{"compound": "H-passivated Si(111) (initially one H per top-layer Si) with HCl added at a coverage of 5.2 nm⁻²", "system": "recoil ejection of SiCl3 from the surface, COM kick to SiCl3 along the outward normal, 1 Si-Si bond to slab, group's Si at depth 1.72 Å from topmost atom, A_cell = 1.15 nm², T = 0 K", "method": "PBEsol on r2SCAN geometries", "remark": "the same calculation in r2SCAN missed its lab check on differences between elements' cohesive energies", "neutral SiCl3 removal energy at frozen geometry [eV]": 3.21}